First-principles data

Ti2InC MAX phase(0001) | r2SCAN+rVV10 | surface energy γ 2.10 J/m^2
Ba4 N4 V1 (P-1, No. 2), neutral N-site vacancy, N-rich | r²SCAN | defect formation energy 2.53 eV